Calculated properties

hybrid DFT (HSE06) gives GaAl3AsP2Bi (space group Cm) a G$_H$ of 42.04 GPa, a VRH Young's modulus of 105.5 GPa, a formation energy referenced to the R3m phases of GaAl$_3$P$_3$Bi and GaAl$_3$As$_3$Bi of 2.766 meV/atom, a ν$_H$ of 0.255, a speed of sound (longitudinal, polycrystalline) of 5.405 km/s and an isotropic aggregate V$_S$ of 3.102 km/s.
PET-OMat-S (machine-learned potential) gives Hf$_3$Pd$_3$BiSb$_2$ (space group P$\bar{6}$2m) a C$_{44}$ of 49.36 GPa, an ω$_{max}$(Γ) of the simulation cell of 203.3 cm^-1 and a ν$_H$ of 0.432.
MS-B86bl predicts that a chromium substitutional on niobium (Cr$_\text{Nb}$) in cubic niobium-tin (1 out of 24) (remark: doubtful: it includes the strain energy of another functional's geometry) has a ΔE$_{sub}$ of 0.8 eV.
mBEEF predicts that a 2D sheet of RhSb$_3$S$_8$ (space group R$\bar{3}$m) (2 ML) has a WF of 5.5 eV.
DFT (PBEsol) gives the (100) surface of TiCrN (space group P4/nmm) (4.4 Å film) (remark: doubtful) a density of states within about 0.2 eV of the Fermi energy of 0.744 states/eV per atom, a spin polarisation near the Fermi level of 30.68 % and a largest local magnetic moment (spin contribution) of 1.353 Bohr magnetons.
hybrid DFT (HSE06) predicts that La$_2$ScAlO$_6$ (space group R$\bar{3}$) (remark: doubtful: the cell and its end members may not have kept one structure) has a formation energy referenced to the R$\bar{3}$c phases of LaAlO$_3$ and LaScO$_3$ of 11.63 meV/atom.
DFT (PBEsol) predicts that HgZnO$_2$ (space group I$\bar{4}$2d) has a theoretical gap between the highest occupied and lowest unoccupied levels of 0.000 eV.
r2SCAN+D3(BJ)-ATM predicts that a neutral P vacancy (site 2 of 2) in Al5P3As2 (space group C2) (30-atom cell) has a M$_{tot}$ per cell of 1 Bohr magnetons and a largest local magnetic moment (spin contribution) of 0.070 Bohr magnetons.
hybrid DFT (HSE06) predicts that Ba$_3$FeSb$_2$O$_6$(10$\bar{1}$0) (space group P$\bar{3}$m1) (slab thickness = 10.0 Å) (remark: not the ground state; doubtful: the cells may be in different spin or electronic states, so their differences needn't come from the stated change) has a density of states within about 0.2 eV of the Fermi energy of 0.182 states/eV per atom and a spin polarisation near the Fermi level of -97.96 %.
DFT (PBEsol) gives Ni$_6$ZnGa$_8$(10$\bar{1}$1) (space group R$\bar{3}$) (slab thickness = 11.1 Å) a theoretical E$_g$ of 0.0 eV.
DFT (PBEsol) predicts that a tungsten substitutional on magnesium (W$_\text{Mg}$) in antifluorite magnesium silicide (1 out of 32) (remark: doubtful) has a M$_{tot}$ per cell of 0.224 Bohr magnetons and a largest local magnetic moment (spin contribution) of 0.075 Bohr magnetons.
DFT-LDA predicts that Au$_2$GaSn$_2$(010) (space group Cmc2$_1$) (slab thickness = 19.4 Å) (remark: doubtful: it includes the strain energy of another functional's geometry) has a specific surface energy of 0.6 J/m2.